Computed values

- Ag<sub>2</sub>AlLi in Fm-3m: RPBE (remark: not checked against measurements) electron-phonon coupling constant λ 0.312, transport electron-phonon coupling constant λ<sub>tr</sub> 0.311, logarithmic average phonon frequency ω<sub>log</sub> 14.5 meV
- hydroxylated α-Al2O3(0001), with 15.3 bridging OH per nm², C atom (in C3H7AlO; bonded to 3 H and C; one of 2 alike) of the adsorbed product of the step O-H* + O-AlMe(OiPr)* → (O)2Al(OiPr)* + CH4 (earlier: AlMe2(OiPr) monomer binds at O-H and loses Me as CH4), coverage 0.73 per nm²: HSE06 ΔSCF on r2SCAN+rVV10 geometries (remark: its lab check passed, but had no case like this; the product may have lower forms) C 1s core-electron binding energy (CEBE) from the adsorbate-free substrate's vacuum level on a scale anchored to one measured line 289.20 eV
- the gas-phase reaction TaF4(OtBu) → TaF4(OH) + Me2C=CH2: transition-state theory on r2SCAN-D4//PBE0-D3(BJ) (remark: not checked against measurements) log10 of the high-pressure-limit unimolecular rate constant k∞ in s⁻¹ at 200 °C -1.0, log10 of the high-pressure-limit unimolecular rate constant k∞ in s⁻¹ at 300 °C 1.7, log10 of the high-pressure-limit unimolecular rate constant k∞ in s⁻¹ at 400 °C 3.6
- a-InGaZnO<sub>4</sub> (low density, 4.75 g/cc), O atom (bonded to 2 In and 1 Ga; 3.94 Å from the defect) at an O vacancy (charge 0; the missing O was bonded to 2 In and 1 Zn; nearest metals Zn at 1.6 Å, In at 1.9 Å, In at 2.5 Å, Ga at 3.0 Å and Ga at 3.5 Å): r²SCAN (remark: such values missed their lab check; a learned potential made the glass) ¹⁷O quadrupole coupling C_Q (eQV_zz/h) 4.04 MHz, EFG tensor asymmetry 0.58
- amorphous Si3N4 with 4.3 NH2 and 4.3 NH per nm², reaction [C4H10O3Si]H* + Ru(EtCp)2 → [C4H10O3Si]Ru(EtCp)* + EtCpH (Ru(EtCp)2 = bis(ethylcyclopentadienyl)ruthenium) at a full inhibitor layer of butyltrihydroxysilane (bound by Si(nBu)(OH)3 + NH2* → SiC4H11O3* + NH3; 3.4 per nm²), less one molecule per cell,, 1.16 nm² cell, gas at 10 Pa: transition-state theory on optB88-vdW//r2SCAN+rVV10 (remark: not checked against measurements; its edge-sharing tetrahedra may be unusually reactive; one patch of a glass that a learned potential made; the product can fall back, so it assumes a further step that takes 1 s; the reference layer relaxed to a lower form; the slab has a lower form; with estimated vibrations) lg(r<sub>net</sub> / s⁻¹) per site, competing pathways excluded, T = 150 °C -14.3, lg(r<sub>net</sub> / s⁻¹) per site, competing pathways excluded, T = 250 °C -11.2, lg(r<sub>net</sub> / s⁻¹) per site, competing pathways excluded, T = 350 °C -8.4
- AsIn in F-43m, Si substituting for As at the (110) antiphase boundary, with an in-plane translation away from the ideal structure, q = -1: r²SCAN (remark: not checked against measurements) segregation energy at the site closest to the fault plane (negative = bound) -0.462 eV
- bcc Ta, Re<sub>Ta</sub>: PBEsol (remark: this method missed its lab check) elastic dipole P, with P<sub>ij</sub> = P δ<sub>ij</sub> (positive for expansion of the host) -5.1 eV
- clean (110) facet of W, reaction Mo(MeCp)(CO)2(NO) → O* + C8H7MoNO2* (Mo(MeCp)(CO)2(NO) = dicarbonyl(methylcyclopentadienyl)(nitrosyl)molybdenum) at a full inhibitor layer of butanethiol (bound by BuSH → C4H9* + S* + ½ H2; 2.7 per nm²), less one molecule per cell,, 1.48 nm² surface unit cell, gas-phase pressure of 10 Pa: transition-state theory on rev-vdW-DF2//r2SCAN+rVV10 (remark: not checked against measurements; an upper limit; with estimated vibrations) log10 of the fraction of impinging molecules that react at 250 °C 0.0
- bixbyite In<sub>2</sub>O<sub>3</sub> in Ia-3, nearest-neighbor O<sub>i</sub>–O<sub>i</sub> pair, charge +1, spin 1/2, about C1 symmetry, nucleus: O with 1 O at 1.46 Å and 2 In at 2.08 to 2.24 Å, part of the defect, 2.64 Å from the atom with the most spin: DD-PBE0 on HSE06 geometries isotropic hyperfine interaction with the oxygen-17 nucleus -0.18 MHz, uniaxial hyperfine constant b of the oxygen-17 nucleus (A∥ = a + 2b) -5.09 MHz, oxygen-17 quadrupole coupling constant (QCC) -19.9 MHz, site spin magnetisation (Voronoi-cell integration) 0.023 electrons
- α-cristobalite SiO<sub>2</sub>(101) with a single-silanol density of 4.9 nm⁻², band of the Hf-Cl stretch of Cl bonded to Hf (the lower in wavenumber of 2 such; one mode per cell) at the reacting site after the step O-HfCl3* + N2H4 → O-HfCl2(NHNH2)* + HCl (earlier: HfCl4 binds at O-H and loses Cl as HCl), slab model with a cell area of 1.6 nm²: r2SCAN+rVV10 (remark: the product may have lower forms) average interatomic distance in the bonds that stretch 2.415 Å, Cartesian spring constant between the bonded atoms along the internuclear axis 9.5 eV/Å²
- Cl-elimination step SiCl<sub>3</sub>N(C(CH<sub>3</sub>)(NCH<sub>3</sub>))(CH<sub>3</sub>)(ad) → SiCl<sub>2</sub>N(C(CH<sub>3</sub>)(NCH<sub>3</sub>))(CH<sub>3</sub>)(ad) + Cl(ad) on the Ni termination of δ-Ni<sub>2</sub>Si(100) (axis convention b < a < c): harmonic transition-state theory on r2SCAN+rVV10//rev-vdW-DF2 (remark: the same calculation in rev-vdW-DF2 missed its lab check on barriers; a lower, chelated state may have been missed; DFT didn't follow the whole path) decadic logarithm of the forward rate coefficient in s⁻¹ at 200 °C 8.3, decadic logarithm of the forward rate coefficient in s⁻¹ at 300 °C 8.8, decadic logarithm of the forward rate coefficient in s⁻¹ at 400 °C 9.3
- the gas-phase dissociative electron attachment e⁻ + AgCl(PMe3) → Ag(PMe3) + Cl⁻: B2GP-PLYP-D3(BJ)//ωB97X-D3(BJ) (remark: not checked against measurements) thermodynamic energy threshold E<sub>thr</sub> at 0 K 1.03 eV
- bare Cu(111), ordered monolayer of the thiol C10H5F17S (R-SH → RS* + ½ H2, R = 1H,1H,2H,2H-perfluorodecyl), 2.6 molecules per nm², 1 per cell: rev-vdW-DF2 (remark: this kind of calculation missed its lab check; without the metal adatoms that real thiolates bind) SAM thickness (uncoated surface's top atom to molecules' top atom, H atoms excluded) 12.3 Å
- polar orthorhombic ZrO<sub>2</sub> (space group 29) with cation-site Ca at 3.12% and compensating O vacancies on 1.56% of the O sublattice, (001) layer, 0% biaxial strain, one quasi-random Zr<sub>31</sub>CaO<sub>63</sub> structure, lowest polarization-inversion path found with no constraint on the path, 32 formula units: LDA (remark: not checked against measurements) polarization reversal barrier 23.2 meV per formula unit
- gas-phase dissociative ionization e⁻ + SiMe2(NEt2) → SiMe2 + NEt2⁺ (rearranged) + 2 e⁻: r2SCAN-D4//ωB97X-D3(BJ) (remark: not checked against measurements) thermodynamic energy threshold E<sub>thr</sub> at 0 K 8.19 eV
- wurtzite ZnO with Mg on 33.3% of the cation sites, (0001) film at +2% biaxial strain, one quasi-random Zn32Mg16O48 cell, uniform polarization reversal through the layered hexagonal structure: r2SCAN+rVV10 transition-state volume per cation 21.49 Å^3, c/a ratio at the transition state 1.377, theoretical bandgap energy (at the transition state) 2.33 eV
- the reaction H2* → 2 H* on Sc/Si-terminated ScSi(010) (axes c < a < b): rev-vdW-DF2 (remark: the program warned about an electronic state) d(H–H) at the saddle point for the bond being cleaved 1.36 Å, abs(ν<sub>imag</sub>) at the TS, rigid slab 952 cm⁻¹, net Bader charge on the adsorbate in the activated complex -0.79 e, ZPE(TS) − ZPE(reactant state) -0.13 eV
- SiH<sub>4</sub> adsorbed on Mo(110) already carrying 5.3 Cl adatoms per square nanometre, periodic surface cell of 1.12 square nanometres: r2SCAN+rVV10//rev-vdW-DF2 (remark: the same calculation in rev-vdW-DF2 missed its lab check on clean surfaces; the layer rearranges into a higher form than its reference, and a lower one may exist; it may split as it lands; an adsorbed state may be short-lived) ΔE<sub>ads</sub> relative to the clean surface (positive = weaker adsorption) 0.79 eV
- a-InGaZnO (In:Ga:Zn = 2:1:3), Ga atom (neighbours O at 1.81, 1.84 and 1.86 Å; nearest metal Zn at 2.86 Å; 3.67 Å from the defect) with the most spin in its sphere at an O vacancy holding one H (charge 0; as H on metal; the missing O was bonded to 1 In and 3 Zn; nearest metals Zn at 1.9 Å, Zn at 2.2 Å, In at 2.2 Å, Zn at 2.4 Å and Zn at 3.2 Å): HSE06 on r2SCAN geometries (remark: not checked against measurements; a learned potential made the glass; it may ionize in a larger cell; this method's Ga and In couplings were 30 to 70% too small in two measured radicals; the isotropic part lacks core polarization; this form is never the stable one in HSE06) ⁶⁹Ga isotropic HFC constant 1617 MHz, gallium-69 principal hyperfine value of least magnitude 1549 MHz, ⁶⁹Ga hyperfine principal value (intermediate in magnitude) 1554 MHz, ⁶⁹Ga hyperfine principal value (largest in magnitude) 1747 MHz
- isolated slab with 5 metal-atom layers built from bulk ferroelectric Pca21 ZrO<sub>2</sub> in the (111) orientation, polar along c, F⁻ addition (positive face) paired with O-to-F exchange (negative face), 1 of each per cell, in-plane area 46 Å²: r2SCAN on r2SCAN+rVV10 geometries (remark: not checked against measurements) surface energy γ (mean of both faces, relative to the crystal and free HF and H2O at 0 K) 0.78 J/m2, relative energy ΔE with the bulk m-phase (P21/c) and isolated HF and H<sub>2</sub>O at 0 K as reference states 272.6 meV per cation, bulk energy of the parent phase with respect to monoclinic P21/c bulk 50.0 meV per cation, per-pair energy of placing charges on the bare film's surfaces by reaction with HF and elimination of H<sub>2</sub>O (negative means energetically favourable) -3.250 eV, vacuum level on the side the polarization points toward minus that on the opposite side 0.35 eV
- gas-phase reaction NbHCl4 → NbCl4 + H: a collision-limit estimate on ωB97M(2)//PBE0-D3(BJ) (remark: not checked against measurements) log10 of the upper limit to the high-pressure-limit rate constant (s⁻¹) at 200 °C -4.2, log10 of the upper limit to the high-pressure-limit rate constant (s⁻¹) at 300 °C -0.6, log10 of the upper limit to the high-pressure-limit rate constant (s⁻¹) at 400 °C 1.9
- gaseous (CH3)3SiCHSi(CH3)3: ωB97M-V//ωB97X-D3(BJ) (remark: not checked against measurements) electron affinity E(optimized neutral) − E(optimized anion) 1.53 eV
- gas-phase dissociative ionization e⁻ + GeCl(NMe2)2 → Ge(NMe2)2 + Cl⁺ + 2 e⁻: B2GP-PLYP-D3(BJ)//ωB97X-D3(BJ) (remark: not checked against measurements) thermodynamic energy threshold E<sub>thr</sub> at 0 K 15.08 eV
- gaseous BMe2(NHMe), name: dimethyl(methylamino)borane: B2GP-PLYP-D3(BJ)//ωB97X-D3(BJ) vertical ionisation energy (VIE) 9.56 eV
- slab of orthorhombic Hf<sub>0.5</sub>Zr<sub>0.5</sub>O<sub>2</sub> between the (001) faces of two tungsten electrodes, with a further 6.0 O atoms per square nanometre, W atom (bonded to 1 O at 2.02 Å and 9 W at 2.57 to 3.42 Å; in the electrode's outer plane that the polarization points towards) in a stack: PBEsol ΔSCF on r2SCAN geometries (remark: atoms' shifts narrowly missed their lab check; one small model of the interface; the stack has a lower, rebuilt form) W 4f7/2 core-electron binding energy (CEBE) from the Fermi level, with one-line calibration to experiment 31.02 eV, W 4f core-level shift (CLS) with respect to the mean line inside the electrode -0.03 eV, initial-state component of the tungsten 4f chemical shift from the mean peak position inside the electrode 0.20 eV, screening part of the W 4f XPS chemical shift, measured from the mean peak position inside the electrode -0.23 eV
- addition of neutral NH<sub>2</sub>OH to [Sb(OH)<sub>3</sub>] yielding [Sb(NH<sub>2</sub>OH)(OH)<sub>3</sub>] in aqueous medium, ligand, in any protonation state: hydroxylamine: ωB97M-V/SMD//B3LYP-D4 with 12 explicit outer waters (remark: not checked against measurements, and ωB97M-V/SMD's mean absolute error on binding constants is 1.8 log units) logarithmic equilibrium constant log K at 25 °C 1.7, standard Gibbs free energy change for the reaction at 25 °C -9.7 kJ mol⁻¹
- AlCl₃(ads) on RhAl(110) with Al/Rh termination: detailed balance with unit sticking on optB88-vdW//rev-vdW-DF2 (remark: the same calculation in rev-vdW-DF2 missed its lab check on binding energies) log10 of the desorption rate constant in s⁻¹ at 200 °C -3.5, log10 of the desorption rate constant in s⁻¹ at 300 °C -0.1, log10 of the desorption rate constant in s⁻¹ at 400 °C 2.2
- near-interface O vacancy in SiO<sub>2</sub>/Si(001), 5.9 Å into the amorphous SiO2 from interface 1, total charge 0, reaction: Si-Si + HF → Si-F + H-Si: r²SCAN (remark: one path at one site in one model; not checked against measurements) forward energy barrier 0.65 eV, reverse barrier 2.61 eV, reaction energy -1.96 eV
- hydroxyl-covered monoclinic HfO<sub>2</sub>(-111) with OH densities of 2.3 nm⁻² (terminal) and 2.3 nm⁻² (bridging), C atom (bonded to O and Ru; one of 3 alike) of intact adsorbed tricarbonyl(1,3-cyclohexadiene)ruthenium, 0.76 nm⁻² coverage: r2SCAN+rVV10 C–O bond length 1.15 Å, C–Ru bond length 1.90 Å, z − z(top heavy atom of the adsorbate-free surface) 1.3 Å
- reaction Zn(Me-amd)(C2H5)* → Zn(C2H5)* + Me-amd* on Ru(0001), Me-amd: N,N'-dimethylacetamidinate: harmonic transition-state theory on RPBE//rev-vdW-DF2 (remark: no saddle, as the path falls straight to the products; a reactant or product has no intact minimum) log10 k<sub>b</sub> (s⁻¹ per site, unit coverages) at 300 °C 6.0
- polar orthorhombic HfO<sub>2</sub> (space group 29) with cation-site Pb at 9.38% and compensating O vacancies on 4.69% of the O sublattice, zero external stress, random alloy modelled by one Hf<sub>29</sub>Pb<sub>3</sub>O<sub>61</sub> SQS: LDA (remark: not checked against measurements) Hill average of the bulk modulus, K<sub>H</sub> 178 GPa, shear modulus (Voigt–Reuss–Hill average) 94 GPa
- gas-phase reaction CuCp(PMe3) → CuCp + PMe3: ωB97M(2)//PBE0-D3(BJ) (remark: this method missed its lab check) bond-breaking enthalpy at 298 K 243.3 kJ mol⁻¹